* monoclinic ordered Zr$_{0.5}$Ti$_{0.5}$Si (P2$_1$/m, No. 11): DFT-r2SCAN mean Zr–neighbor distance (7 nearest neighbors) 2.732 Å